{"formula": "SO2Cl2", "sg": "Fdd2", "case": "at 1 GPa", "xc": "HSE06+D3", "V/N [Å³/atom]": 20.3}